1. Ru in P63/mmc, cleavage through a sheet of Se on Ru sites in the (0001) plane, 3.95 Se atoms/nm² (1 per 4 primitive surface cells), charge-neutral supercell, cleaved between atomic layers 2.13 Å apart: DFT (r2SCAN) unrelaxed E_sep (opening δ = 2.2 Å) 3.920 J/m², rigid separation energy in the large-separation limit 4.320 J/m²
2. In-Ga-Zn oxide (amorphous, 1:1:2 metal atomic ratio), O atom (of those within 4 Å) whose 1s level changes most at an O vacancy holding one H (charge +1): LAK on r²SCAN geometries (remark: such values missed their lab check; a learned potential made the glass; some sites include a lasting rearrangement of the glass) mean absolute nuclear quadrupole coupling constant C_Q of oxygen-17 across 24 sites 3.43 MHz, lowest absolute value of C_Q(¹⁷O) across 24 sites 1.67 MHz, ¹⁷O C_Q magnitude (max of 24 sites) 5.61 MHz, spread (1 s.d.) in the absolute value of the nuclear quadrupole coupling constant C_Q of ¹⁷O among 24 sites 1.23 MHz, mean abs(C_Q) of ¹⁷O bonded to 1 Ga and 2 Zn (3 sites) 4.31 MHz, mean abs(C_Q) of ¹⁷O bonded to 1 Ga and 3 Zn (3 sites) 2.94 MHz
3. TiAlN2 in I41/amd, Ir migration by the vacancy mechanism, an ordered alloy, on N's site, paired with a vacancy of N: optB86b-vdW on r²SCAN geometries (remark: the same calculation in r2SCAN missed its lab check; diffusion in real samples may be far faster) activation energy for diffusion including the vacancy formation energy relative to N2 6.35 eV
4. freestanding ZrO2 membrane with (101) faces and 6 cation layers, derived from the tetragonal P42/nmc polymorph, indexed on a 3.6 × 3.6 × 5.2 Å cell, with 2 H2O taken up on each face, doped with 1 Ti for Zr per 45 Å² cell, dopants in the middle layers: PBEsol on r²SCAN+rVV10 geometries (remark: not checked against measurements; sensitive to the arrangement of H) magnitude of the doping-induced change in the vacuum-level step 0.02 eV
5. gaseous O3, name: ozone: G0W0@ωB97X-D3(BJ)//ωB97X-D3(BJ) (remark: spin-contaminated) binding energy of the occupied level numbered 1 from the HOMO, degenerate sets counted once 13.0 eV, binding energy of the occupied level numbered 2 from the HOMO, degenerate sets counted once 13.4 eV, binding energy of the occupied level numbered 3 from the HOMO, degenerate sets counted once 13.8 eV, binding energy of the occupied level numbered 4 from the HOMO, degenerate sets counted once 19.7 eV, binding energy of the occupied level numbered 5 from the HOMO, degenerate sets counted once 19.9 eV
6. β-Si3N4(0001) (NH2: 6.0/nm², NH: 6.0/nm²), reaction N-SiH2(SiH3)* + NH3 → N-SiH2(NH2)* + SiH4 (co-reactant's ligand exchange; following N-H* + Si3H8 → N-SiH2(SiH3)* + SiH4; the grafted Si is bonded to one NH of the surface), 1.50 nm² supercell: transition-state theory on r²SCAN+rVV10 (remark: this method missed its lab check on barriers) base-10 logarithm of the forward reaction rate constant (s⁻¹) from the adsorbed complex at 300 °C 1.5, base-10 logarithm of the forward reaction rate constant (s⁻¹) from the adsorbed complex at 400 °C 3.0
7. Zn substituting for Cu at the (211) twin boundary in θ-CuAl2, one solute atom per 0.74 nm²: RPBE (remark: not checked against measurements) ΔE_seg for the lowest-energy segregation site, bulk CuAl2 substitutional reference (negative = attractive) -0.17 eV
8. Mo in Im-3m, randomly placed Mn atoms on Mo sites, concentration of 12.0 per 100 lattice sites, magnetic moments initialized parallel: DFT-PBEsol (remark: from only two cells) typical d_NN(Mn–Mn) 2.84 Å, typical separation of Mn from its nearest Mo neighbour 2.63 Å, typical d_NN(Mo–Mo) 2.65 Å
9. In-Ga-Zn oxide (amorphous, 3:1:1 metal atomic ratio), O atom (bonded to 2 In and 2 Zn at 1.88 to 2.22 Å), pristine structure from quench run 7: r²SCAN with semicore states (remark: such values missed their lab check; a learned potential made the glass; the sign means little, as η is near 1) ¹⁷O C_Q 2.89 MHz
10. Ir interstitial in a-La2O3, cell average, taking the minimum-energy configuration from each cell: HSE06 on r²SCAN geometries (remark: not checked against measurements; a learned potential made the glass) (+3/+2) defect level above the top of the valence band 1.92 eV, (+2/+1) defect level above the top of the valence band 2.51 eV
11. C-type (bixbyite) Y2O3(111) without adsorbates, O atom (in C5HF6O2; bonded to C, and to Y of the surface) of reacted hexafluoroacetylacetone (enol) (split into C5HF6O2 (on Y) and H (on O)), adsorption density 0.52 nm⁻²: r²SCAN on r²SCAN+rVV10 geometries (remark: other products may be lower) Bader charge on O in the ground state -1.22 e
12. hydrogen-terminated germanium (111) surface with a single hydrogen atom on every outermost germanium atom, ordered monolayer of the alkene C20H40 (Ge-H* + R-CH=CH2 → Ge-CH2CH2R*, R = octadecyl): optB88-vdW on rev-vdW-DF2 geometries (remark: this kind of calculation missed its lab check) more stable of the coverages 3.61 and 4.81 by energy per molecule 4.81 molecules/nm²
13. hydroxylated w-ZnO(0001) with a bridging OH coverage of 5.6 nm⁻², N atom (in C6H15InN; bonded to 3 C; accepting an H bond from O) of the adsorbed product of the step O-H* + InMe2(dmp) → O-InMe(dmp)* + CH4 (dmp = 3-dimethylaminopropyl), adsorption density 0.92 nm⁻²: r²SCAN+rVV10 (remark: the slab has an unscreened polarization field; the product may have lower forms) minimum bond distance r_min(N–C) 1.45 Å, distance from N to its farthest bonded C neighbor 1.46 Å, accepted H-bond length (H···acceptor, O donor) 1.84 Å, height relative to the topmost heavy atom of the surface before adsorption 2.4 Å
14. Ag, substitutional vanadium dopant paired with a lattice vacancy, most stable configuration on the diffusion path: DFT (r2SCAN) (remark: a rival form or path lies close; the same calculation in PBEsol missed its lab check) relaxation volume ΔV_rel -6.2 Å³
15. reaction Ni(CH2CHCH2)Cp(g) + 16 N2O(g) → Ni(s) + 8 CO2(g) + 5 H2(g) + 16 N2(g): ωB97M(2) with measured sublimation enthalpies (remark: the same calculation in ωB97M-V missed its lab check) ΔH(298 K) of reaction -47.37 eV
16. hydroxylated m-HfO2(001) at a bridging OH coverage of 7.6 nm⁻², C atom (bonded to H and 2 C; one of 3 alike) of intact adsorbed HfCp(NMe2)3, adsorption density 0.95 nm⁻²: PBEsol ΔSCF on r²SCAN+rVV10 geometries (remark: its lab check passed, but had no case like this; partly dissociated, with a bond stretched by over 18%; at best metastable, as a reacted form is lower) C 1s BE (vs. E_vac of the adsorbate-free surface, one-point calibration to experiment) 288.49 eV
17. Ni-site Sn at the (011) twin boundary in NiSi (MnP structure type), one impurity atom per 0.66 nm²: RPBE (remark: not checked against measurements) ΔE_seg for the lowest-energy segregation site, bulk NiSi substitutional reference (negative = attractive) -0.82 eV
18. monoclinic (P21/c) ZrO2 with N on 1.56% of the anion sites and Cl on 1.56% of the anion sites, supercell of Zr32O62NCl, σ_ij = 0 for all components: HSE06 on r²SCAN+rVV10 geometries (remark: not checked against measurements) energy relative to the polar o-phase (Pca2_1) -63.4 meV per formula unit
19. a-GaZnO (Ga:Zn = 1:2), O atom (bonded to 4 Zn; 3.83 Å from the defect) at an O vacancy holding one H (charge -1; as H on metal; the missing O was bonded to 3 Ga; nearest metals Ga at 1.5 Å, Ga at 1.9 Å, Ga at 2.0 Å, Zn at 2.5 Å and Zn at 3.4 Å): HSE06 on r²SCAN geometries (remark: such values missed their lab check; a learned potential made the glass; it may ionize in a larger cell; metals trap two of the electrons, and in HSE06 such forms are almost never as stable as charge +1) ¹⁷O C_Q -0.72 MHz
20. CHNH2* dissociation into NH2* + CH* on ScSi(010) with a mixed Sc/Si termination (c < a < b): harmonic transition-state theory on optB88-vdW//rev-vdW-DF2 (remark: the same calculation in rev-vdW-DF2 missed its lab check on barriers) log10(k_1/s⁻¹), forward step, T = 200 °C 8.4, log10(k_1/s⁻¹), forward step, T = 300 °C 9.3, log10(k_1/s⁻¹), forward step, T = 400 °C 9.9, log₁₀(k_−1/s⁻¹), reverse step, per site with θ = 1 for each reacting adsorbate, T = 300 °C -5.1
21. a-InZnO (In:Zn = 2:1), In atom (bonded to 6 O; 3.78 Å from the defect) at interstitial H (charge -1; as a hydroxyl; nearest metals Zn at 2.4 Å, Zn at 2.5 Å, In at 2.7 Å, In at 2.8 Å and In at 3.0 Å): DFT (r2SCAN) (remark: not checked against measurements; a learned potential made the glass; metals trap two of the electrons, and in HSE06 such forms are almost never as stable as charge +1; includes a lasting rearrangement of the glass; without the cell's charged background, about 0.2 eV higher per unit of positive charge; with the core hole its sign may differ) initial-state contribution to the In 1s binding energy shift from the average over In atoms in the defect-free film 0.14 eV, initial-state indium 1s core-electron binding energy minus that of the same atom without the defect -0.07 eV
22. In-Ga-Zn oxide (amorphous, 5:1:6 metal atomic ratio), O atom (bonded to 1 In and 3 Zn; 2.86 Å from the defect) at interstitial H (charge -1; as a hydroxyl; nearest metals Zn at 2.3 Å, Zn at 2.4 Å, Zn at 2.5 Å, In at 2.5 Å and Zn at 2.8 Å): HSE06 on r²SCAN geometries (remark: such values missed their lab check; a learned potential made the glass; it may ionize in a larger cell; metals trap two of the electrons, and in HSE06 such forms are almost never as stable as charge +1) ¹⁷O C_Q 2.51 MHz
23. gaseous MoCp, name: (cyclopentadienyl)molybdenum: binary-encounter-Bethe (BEB) theory on G0W0 levels//ωB97X-D3(BJ) (remark: not checked against measurements) peak electron-impact TICS 20.1 Å², electron kinetic energy at the ionisation cross-section peak (E_peak) 66 eV
24. atomic O adsorbed on Ir(111) precovered with 1.9 hfac per nm², 1.61 nm² cell, hfac: hexafluoroacetylacetonate: rev-vdW-DF2 d(O_ads–Ir_surf), shortest 2.05 Å